First-principles data

cubic AlTi3C (space group Pm-3m, no. 221) | DFT (PBEsol) | formation enthalpy: -0.64 eV atom⁻¹
monoclinic ordered SbCl1.5Br1.5 (space group Pm, no. 6) | PET-OMat-S (machine-learned potential) (remark: doubtful: it includes the strain energy of another functional's geometry) | formation enthalpy: -0.86 eV atom⁻¹